Computed values

Formula; Symmetry; Case; Method; Result
Sc4PdNi2Cu; R-3m; -0.5% isotropic strain within the (10-10) plane; r²SCAN; "electronic DOS in a window of about ±0.2 eV centered on the Fermi energy 0.618 states/eV per atom; total energy per atom referenced to zero strain 0.451 meV/atom; mean in-plane normal stress in the tension-positive convention -0.920 GPa"
La2NiGa; R3m; -; r²SCAN; formation energy from the elements -0.42 eV/atom